{"formula": "outward P migration at the mixed Si/Ti termination of C54-TiSi₂(131)", "case": "axes a < b < c, 1.4 P atoms/nm², from its most stable site 2.15 to 4.3 Å deep to that up to 2.15 Å deep", "xc": "RPBE on rescaled rev-vdW-DF2 geometries", "remark": "not checked against measurements; metastable, as a structure with a displaced host atom lies over 1 eV lower; the saddle leads to a state with a displaced host atom; not the effective barrier, as the route passes a lower minimum that would trap the atom", "energy of the saddle point relative to the starting site, without zero-point energy [eV]": 0.06}